Computed values

Compound  Symmetry  Case  Functional  Remark  Result
orthorhombic Ba<sub>2</sub>Pd<sub>4</sub>SbBi<sub>3</sub>  C222, orthorhombic  -  r²SCAN  -  N(E) within ~0.4 eV of E<sub>F</sub> 0.492 states/eV per atom
rhombohedral Mn<sub>3</sub>Fe<sub>4</sub>  R3, rhombohedral  Al<sub>Fe</sub> (site 2 of 2), on 1 of 20 sublattice sites  HSE  -  N(E) within ~0.4 eV of E<sub>F</sub> 0.358 states/eV per atom; spin polarization P close to the Fermi level -24.79 %; net spin magnetic moment per cell 118.8 μ_B; maximum atom-resolved spin moment 4.121 μ_B
La3Ir7Cu2  C2/m  -  r²SCAN  -  N(E) within ~0.4 eV of E<sub>F</sub> 0.660 states/eV per atom
monoclinic CaCu<sub>4</sub>In<sub>8</sub>  C2/m, monoclinic  neutral V<sub>In</sub> (site 4 of 4), 26 atoms/cell  HSE  -  N(E) within ~0.4 eV of E<sub>F</sub> 0.292 states/eV per atom
C11b Cr<sub>2</sub>Al  -  Mo<sub>Cr</sub>, 10% Mo-doped  LDA  -  N(E) within ~0.4 eV of E<sub>F</sub> 0.778 states/eV per atom
cubic Cu<sub>7</sub>Al  Fm-3m, cubic  neutral V<sub>Cu</sub> (next to 12 Cu), 32 atoms/cell  HSE  -  N(E) within ~0.4 eV of E<sub>F</sub> 0.225 states/eV per atom
trigonal CaYCu<sub>2</sub>Ge<sub>2</sub>  P-3m1, trigonal  -  HSE  -  N(E) within ~0.4 eV of E<sub>F</sub> 0.359 states/eV per atom
tetragonal CaLa<sub>2</sub>Bi<sub>9</sub>  P4/mmm, tetragonal  -  HSE  -  N(E) within ~0.4 eV of E<sub>F</sub> 0.476 states/eV per atom
monoclinic FePt<sub>2</sub>Ni  C2/m, monoclinic  -  HSE12s  doubtful: the cell isn't fully relaxed  N(E) within ~0.4 eV of E<sub>F</sub> 0.197 states/eV per atom; spin polarization P close to the Fermi level -12.20 %; maximum atom-resolved spin moment 3.632 μ_B
cubic Fe<sub>5</sub>Al<sub>8</sub>  I-43m, cubic  Os<sub>Fe</sub> (13-fold site), on 1 of 10 sublattice sites  AM05  -  N(E) within ~0.4 eV of E<sub>F</sub> 0.558 states/eV per atom; spin polarization P close to the Fermi level -49.18 %; maximum atom-resolved spin moment 2.040 μ_B
rhombohedral ordered KHf<sub>0.25</sub>Ti<sub>0.75</sub>S<sub>2</sub>  R-3m, rhombohedral  -  MS0  -  N(E) within ~0.4 eV of E<sub>F</sub> 0.587 states/eV per atom
orthorhombic TiMo<sub>2</sub>CrC<sub>4</sub>  Pmm2, orthorhombic  -  mBEEF  -  N(E) within ~0.4 eV of E<sub>F</sub> 0.448 states/eV per atom; spin polarization P close to the Fermi level -3.00 %; maximum atom-resolved spin moment 0.435 μ_B
Ti4C2SbP  P-6m2  Sn substituting for Sb, 1 in 4  r²SCAN  -  N(E) within ~0.4 eV of E<sub>F</sub> 0.439 states/eV per atom
monoclinic Ba<sub>2</sub>YZrO<sub>6</sub>  C2/m, monoclinic  S<sub>O</sub> (5-fold site), on 1 of 18 sublattice sites  r²SCAN  -  N(E) within ~0.4 eV of E<sub>F</sub> 0.838 states/eV per atom
cubic Mo<sub>3</sub>Zn  Pm-3n, cubic  -  HSE12s  -  N(E) within ~0.4 eV of E<sub>F</sub> 0.542 states/eV per atom
Pt2Cu3  P42/m  -  r²SCAN  -  N(E) within ~0.4 eV of E<sub>F</sub> 0.596 states/eV per atom
rhombohedral Mg<sub>2</sub>RhAl<sub>3</sub>  R-3m, rhombohedral  Ir<sub>Rh</sub>, 12.5% Ir-doped  HISS  -  N(E) within ~0.4 eV of E<sub>F</sub> 0.271 states/eV per atom
Mg3Ga  Pmmn  neutral Mg vacancy (site 1 of 2), 32-atom cell  OFR2  -  N(E) within ~0.4 eV of E<sub>F</sub> 0.350 states/eV per atom
orthorhombic Sr<sub>2</sub>Pt<sub>4</sub>Ga<sub>3</sub>As  C222, orthorhombic  neutral Pt<sub>i</sub>, 30 atoms/cell  MS1  -  N(E) within ~0.4 eV of E<sub>F</sub> 0.388 states/eV per atom
tetragonal TiCo<sub>4</sub>Al<sub>3</sub>  I4/mmm, tetragonal  neutral Al<sub>Ti</sub>, 32 atoms/cell  r²SCAN  -  N(E) within ~0.4 eV of E<sub>F</sub> 0.412 states/eV per atom; spin polarization P close to the Fermi level 54.25 %; net spin magnetic moment per cell 4.704 μ_B; maximum atom-resolved spin moment 0.525 μ_B
monoclinic ordered Hf<sub>0.5</sub>Ti<sub>0.5</sub>VSe<sub>4</sub>  C2/m, monoclinic  -  r²SCAN  -  N(E) within ~0.4 eV of E<sub>F</sub> 0.402 states/eV per atom; spin polarization P close to the Fermi level 66.15 %; maximum atom-resolved spin moment 1.422 μ_B
tetragonal MgY<sub>2</sub>Ag<sub>5</sub>  I4/mmm, tetragonal  Gd<sub>Y</sub>, on 1 of 8 sublattice sites  r²SCAN  -  N(E) within ~0.4 eV of E<sub>F</sub> 0.508 states/eV per atom; spin polarization P close to the Fermi level 3.92 %; net spin magnetic moment per cell 7.537 μ_B; maximum atom-resolved spin moment 7.257 μ_B
orthorhombic Sc<sub>2</sub>WBiO<sub>8</sub>  Cmmm, orthorhombic  -  GGA-PBEsol  -  N(E) within ~0.4 eV of E<sub>F</sub> 0.113 states/eV per atom
tetragonal SrAgAl<sub>6</sub>  P4/mmm, tetragonal  -  WC  -  N(E) within ~0.4 eV of E<sub>F</sub> 0.282 states/eV per atom
monoclinic RuIr  Cm, monoclinic  -  r²SCAN  -  N(E) within ~0.4 eV of E<sub>F</sub> 0.915 states/eV per atom
L12 TaRh3  Pm-3m  Pb substituting for Ta, 1 in 8  GGA-PBEsol  -  N(E) within ~0.4 eV of E<sub>F</sub> 0.658 states/eV per atom
monoclinic PdTa<sub>2</sub>Te<sub>6</sub>  C2/m, monoclinic  neutral Pd<sub>Te</sub> (site 3 of 3), 27 atoms/cell  r2SCAN+SOC  -  N(E) within ~0.4 eV of E<sub>F</sub> 0.332 states/eV per atom
tetragonal Ca<sub>2</sub>RuIr<sub>3</sub>Si<sub>4</sub>  P-4m2, tetragonal  -  HSE  -  N(E) within ~0.4 eV of E<sub>F</sub> 0.343 states/eV per atom
orthorhombic Ti<sub>12</sub>CO<sub>3</sub>N<sub>2</sub>  Cmm2, orthorhombic  -  HSE12s  -  N(E) within ~0.4 eV of E<sub>F</sub> 0.384 states/eV per atom
SrCa2Pt8Pd  C2/m  neutral Pd-on-Pt antisite (7-fold site), 36-atom cell  r2SCAN+SOC  -  N(E) within ~0.4 eV of E<sub>F</sub> 0.591 states/eV per atom
Au4Ag3Al  P4/mmm  neutral Au vacancy (12-fold site), 32-atom cell  GGA-PBEsol  -  N(E) within ~0.4 eV of E<sub>F</sub> 0.282 states/eV per atom
hexagonal LaPtPdIn  P-6m2, hexagonal  Ag<sub>Pt</sub>, on 1 of 8 sublattice sites  HSE  -  N(E) within ~0.4 eV of E<sub>F</sub> 0.410 states/eV per atom